DFT results

crystal; case; theory; remark; result
neutral V atom interacting with a neutral Cr atom in vacuum; lowest state found, impact parameter b = 0, vs. Ecm; scalar-relativistic MP2; not checked against measurements; "distance of closest approach (at 100 eV) 0.866 Å; distance of closest approach (at 300 eV) 0.686 Å; distance of closest approach (at 1000 eV) 0.504 Å; distance of closest approach (at 3000 eV) 0.3379 Å"
neutral N atom interacting with a neutral Rb atom in vacuum; lowest state found, impact parameter b = 0, vs. Ecm; scalar-relativistic Hartree-Fock; not checked against measurements; "distance of closest approach (at 1 eV) 2.189 Å; distance of closest approach (at 3 eV) 1.864 Å; distance of closest approach (at 10 eV) 1.390 Å; distance of closest approach (at 30 eV) 1.094 Å; distance of closest approach (at 100 eV) 0.846 Å; distance of closest approach (at 300 eV) 0.624 Å"
an isolated pair of neutral H and K atoms; lowest electronic state found, head-on collision, by centre-of-mass energy; scalar-relativistic MP2; not checked against measurements; distance of closest approach (at 3000 eV) 0.0615 Å
neutral N atom interacting with a neutral Sc atom in vacuum; lowest state found, impact parameter b = 0, vs. Ecm; scalar-relativistic PBE0; not checked against measurements; "distance of closest approach (at 1 eV) 1.250 Å; distance of closest approach (at 3 eV) 1.199 Å; distance of closest approach (at 10 eV) 1.081 Å; distance of closest approach (at 30 eV) 0.923 Å; distance of closest approach (at 100 eV) 0.728 Å; distance of closest approach (at 1000 eV) 0.3414 Å"
neutral H atom interacting with a neutral As atom in vacuum; lowest state found, impact parameter b = 0, vs. Ecm; scalar-relativistic r²SCAN; not checked against measurements; "distance of closest approach (at 1000 eV) 0.1667 Å; distance of closest approach (at 3000 eV) 0.0858 Å"
neutral Cl atom interacting with a neutral Nb atom in vacuum; lowest state found, impact parameter b = 0, vs. Ecm; scalar-relativistic Hartree-Fock; not checked against measurements; "distance of closest approach (at 1 eV) 1.820 Å; distance of closest approach (at 3 eV) 1.742 Å; distance of closest approach (at 10 eV) 1.573 Å; distance of closest approach (at 30 eV) 1.339 Å; distance of closest approach (at 100 eV) 1.051 Å; distance of closest approach (at 300 eV) 0.799 Å"
neutral H atom interacting with a neutral N atom in vacuum; lowest state found, impact parameter b = 0, vs. Ecm; scalar-relativistic r²SCAN; not checked against measurements; "distance of closest approach (at 1 eV) 0.707 Å; distance of closest approach (at 3 eV) 0.664 Å; distance of closest approach (at 10 eV) 0.573 Å; distance of closest approach (at 30 eV) 0.4487 Å; distance of closest approach (at 100 eV) 0.2929 Å; distance of closest approach (at 300 eV) 0.1625 Å"
neutral Cd atom interacting with a neutral Bi atom in vacuum; lowest state found, impact parameter b = 0, vs. Ecm; scalar-relativistic r²SCAN; not checked against measurements; "distance of closest approach (at 300 eV) 1.034 Å; distance of closest approach (at 1000 eV) 0.773 Å; distance of closest approach (at 3000 eV) 0.568 Å"
neutral Mn atom interacting with a neutral Au atom in vacuum; lowest state found, impact parameter b = 0, vs. Ecm; scalar-relativistic PBE0; not checked against measurements; "distance of closest approach (at 1000 eV) 0.649 Å; distance of closest approach (at 3000 eV) 0.4698 Å"
neutral Ne atom interacting with a neutral Ti atom in vacuum; lowest state found, impact parameter b = 0, vs. Ecm; scalar-relativistic r²SCAN; "not checked against measurements; r2SCAN's free Ti atom has a configuration that isn't the lowest in CCSD(T)"; "distance of closest approach (at 1 eV) 1.891 Å; distance of closest approach (at 3 eV) 1.635 Å; distance of closest approach (at 10 eV) 1.361 Å; distance of closest approach (at 30 eV) 1.106 Å; distance of closest approach (at 100 eV) 0.810 Å"
an isolated pair of neutral Ag and Hg atoms; lowest electronic state found, head-on collision, by centre-of-mass energy; scalar-relativistic PBE0; not checked against measurements; "distance of closest approach (at 1 eV) 2.226 Å; distance of closest approach (at 3 eV) 2.046 Å; distance of closest approach (at 10 eV) 1.803 Å; distance of closest approach (at 30 eV) 1.557 Å; distance of closest approach (at 100 eV) 1.269 Å; distance of closest approach (at 300 eV) 1.008 Å"
neutral As atom interacting with a neutral Rb atom in vacuum; lowest state found, impact parameter b = 0, vs. Ecm; scalar-relativistic MP2; not checked against measurements; "distance of closest approach (at 1 eV) 2.331 Å; distance of closest approach (at 3 eV) 2.051 Å; distance of closest approach (at 10 eV) 1.706 Å; distance of closest approach (at 30 eV) 1.418 Å; distance of closest approach (at 100 eV) 1.110 Å; distance of closest approach (at 300 eV) 0.844 Å"
neutral Cr atom interacting with a neutral Mo atom in vacuum; lowest state found, impact parameter b = 0, vs. Ecm; scalar-relativistic PBE0; not checked against measurements; "distance of closest approach (at 1000 eV) 0.589 Å; distance of closest approach (at 3000 eV) 0.4076 Å"
neutral Mn atom interacting with a neutral As atom in vacuum; lowest state found, impact parameter b = 0, vs. Ecm; scalar-relativistic ωB97M-V; not checked against measurements; "distance of closest approach (at 1 eV) 1.850 Å; distance of closest approach (at 3 eV) 1.714 Å; distance of closest approach (at 10 eV) 1.502 Å; distance of closest approach (at 30 eV) 1.275 Å; distance of closest approach (at 100 eV) 1.010 Å; distance of closest approach (at 300 eV) 0.780 Å"
neutral N atom interacting with a neutral Mg atom in vacuum; lowest state found, impact parameter b = 0, vs. Ecm; scalar-relativistic PBE0; not checked against measurements; "distance of closest approach (at 1 eV) 1.562 Å; distance of closest approach (at 3 eV) 1.434 Å; distance of closest approach (at 10 eV) 1.215 Å; distance of closest approach (at 30 eV) 0.942 Å; distance of closest approach (at 100 eV) 0.658 Å; distance of closest approach (at 300 eV) 0.464 Å"
neutral Ne atom interacting with a neutral Hf atom in vacuum; lowest state found, impact parameter b = 0, vs. Ecm; scalar-relativistic Hartree-Fock; "not checked against measurements; lacks spin-orbit coupling, which matters here"; "distance of closest approach (at 1 eV) 2.202 Å; distance of closest approach (at 3 eV) 1.814 Å; distance of closest approach (at 10 eV) 1.492 Å; distance of closest approach (at 30 eV) 1.228 Å; distance of closest approach (at 100 eV) 0.941 Å; distance of closest approach (at 300 eV) 0.715 Å"
neutral Ne atom interacting with a neutral Fe atom in vacuum; lowest state found, impact parameter b = 0, vs. Ecm; scalar-relativistic r²SCAN; not checked against measurements; "distance of closest approach (at 1 eV) 1.817 Å; distance of closest approach (at 3 eV) 1.566 Å; distance of closest approach (at 10 eV) 1.316 Å; distance of closest approach (at 30 eV) 1.081 Å; distance of closest approach (at 100 eV) 0.817 Å; distance of closest approach (at 300 eV) 0.589 Å"
neutral Rh atom interacting with a neutral La atom in vacuum; lowest state found, impact parameter b = 0, vs. Ecm; scalar-relativistic r²SCAN; "not checked against measurements; r2SCAN's free La atom has a configuration that isn't the lowest in CCSD(T)"; "distance of closest approach (at 1 eV) 1.684 Å; distance of closest approach (at 3 eV) 1.647 Å; distance of closest approach (at 10 eV) 1.550 Å; distance of closest approach (at 30 eV) 1.399 Å; distance of closest approach (at 100 eV) 1.182 Å"
neutral Ni atom interacting with a neutral Nb atom in vacuum; lowest state found, impact parameter b = 0, vs. Ecm; scalar-relativistic CCSD(T); not checked against measurements; "distance of closest approach (at 1 eV) 1.702 Å; distance of closest approach (at 3 eV) 1.575 Å; distance of closest approach (at 10 eV) 1.421 Å; distance of closest approach (at 30 eV) 1.238 Å; distance of closest approach (at 1000 eV) 0.601 Å; distance of closest approach (at 3000 eV) 0.4215 Å"
neutral P atom interacting with a neutral Se atom in vacuum; lowest state found, impact parameter b = 0, vs. Ecm; scalar-relativistic CCSD(T); not checked against measurements; distance of closest approach (at 1000 eV) 0.506 Å
neutral Zn atom interacting with a neutral Rh atom in vacuum; lowest state found, impact parameter b = 0, vs. Ecm; scalar-relativistic PBE0; not checked against measurements; "distance of closest approach (at 1 eV) 1.882 Å; distance of closest approach (at 3 eV) 1.764 Å; distance of closest approach (at 10 eV) 1.562 Å; distance of closest approach (at 30 eV) 1.334 Å; distance of closest approach (at 100 eV) 1.070 Å; distance of closest approach (at 300 eV) 0.835 Å"
neutral Ge atom interacting with a neutral Br atom in vacuum; lowest state found, impact parameter b = 0, vs. Ecm; scalar-relativistic MP2; not checked against measurements; distance of closest approach (at 1000 eV) 0.603 Å
neutral Rb atom interacting with a neutral Sb atom in vacuum; lowest state found, impact parameter b = 0, vs. Ecm; scalar-relativistic MP2; not checked against measurements; "distance of closest approach (at 1000 eV) 0.692 Å; distance of closest approach (at 3000 eV) 0.4853 Å"
neutral Sc atom interacting with a neutral Cs atom in vacuum; lowest state found, impact parameter b = 0, vs. Ecm; scalar-relativistic Hartree-Fock; not checked against measurements; distance of closest approach (at 3000 eV) 0.4272 Å
neutral Sn atom interacting with a neutral Cs atom in vacuum; lowest state found, impact parameter b = 0, vs. Ecm; scalar-relativistic MP2; not checked against measurements; "distance of closest approach (at 1 eV) 2.519 Å; distance of closest approach (at 3 eV) 2.289 Å; distance of closest approach (at 10 eV) 1.960 Å; distance of closest approach (at 30 eV) 1.643 Å; distance of closest approach (at 100 eV) 1.296 Å; distance of closest approach (at 300 eV) 1.016 Å"
neutral Pd atom interacting with a neutral W atom in vacuum; lowest state found, impact parameter b = 0, vs. Ecm; scalar-relativistic r²SCAN; not checked against measurements; "distance of closest approach (at 300 eV) 0.953 Å; distance of closest approach (at 1000 eV) 0.725 Å; distance of closest approach (at 3000 eV) 0.534 Å"
neutral Ag atom interacting with a neutral Pb atom in vacuum; lowest state found, impact parameter b = 0, vs. Ecm; scalar-relativistic CCSD(T); not checked against measurements; distance of closest approach (at 300 eV) 1.022 Å
neutral Ar atom interacting with a neutral Mn atom in vacuum; lowest state found, impact parameter b = 0, vs. Ecm; scalar-relativistic CCSD(T); not checked against measurements; "distance of closest approach (at 1000 eV) 0.4807 Å; distance of closest approach (at 3000 eV) 0.3213 Å"
neutral B atom interacting with a neutral Rb atom in vacuum; lowest state found, impact parameter b = 0, vs. Ecm; scalar-relativistic r²SCAN; not checked against measurements; "distance of closest approach (at 1000 eV) 0.3687 Å; distance of closest approach (at 3000 eV) 0.221 Å"
neutral Mg atom interacting with a neutral Ti atom in vacuum; lowest state found, impact parameter b = 0, vs. Ecm; scalar-relativistic CCSD(T); not checked against measurements; "distance of closest approach (at 1 eV) 2.347 Å; distance of closest approach (at 3 eV) 1.961 Å; distance of closest approach (at 10 eV) 1.517 Å; distance of closest approach (at 30 eV) 1.204 Å; distance of closest approach (at 100 eV) 0.907 Å; distance of closest approach (at 300 eV) 0.628 Å"
neutral P atom interacting with a neutral In atom in vacuum; lowest state found, impact parameter b = 0, vs. Ecm; scalar-relativistic PBE0; not checked against measurements; "distance of closest approach (at 1 eV) 1.879 Å; distance of closest approach (at 3 eV) 1.761 Å; distance of closest approach (at 10 eV) 1.553 Å; distance of closest approach (at 30 eV) 1.307 Å; distance of closest approach (at 100 eV) 1.024 Å; distance of closest approach (at 300 eV) 0.795 Å"
neutral Y atom interacting with a neutral Lu atom in vacuum; lowest state found, impact parameter b = 0, vs. Ecm; scalar-relativistic Hartree-Fock; not checked against measurements; "distance of closest approach (at 1 eV) 2.405 Å; distance of closest approach (at 3 eV) 2.157 Å; distance of closest approach (at 10 eV) 1.812 Å; distance of closest approach (at 30 eV) 1.505 Å; distance of closest approach (at 100 eV) 1.190 Å; distance of closest approach (at 300 eV) 0.936 Å"